| Formula | Symmetry | System | Theory | Remark | Hole conductivity effective mass (directional harmonic mean) [mₑ] |
|---|---|---|---|---|---|
| C3N6Y2 | C2/m, #12 | - | HSE06 hybrid DFT | doubtful | 1.538 |
| YTaN2O | Pmc21 | at 10 GPa | HSE06 hybrid DFT | doubtful | 1.728 |